First-principles data

Compound; Case; Theory; Remark; Change in electron barrier height on polarisation reversal (pointing away from the electrode minus towards it) [eV]; n-type Schottky barrier shift for P away from the electrode relative to P toward it, rescaled to a thick ferroelectric layer [eV]; Effective screening length [Å]
short-circuited Pd/KNbO₃/Pd heterostructure (tetragonal P4mm film, all layers (001)-oriented); 17 cation planes thick, ending in KO, fcc Pd strained to fit the film, abrupt single-domain model; r2SCAN+rVV10; "this method missed its lab check; includes any change in the interface's bonding"; 0.79; 1.08; 0.126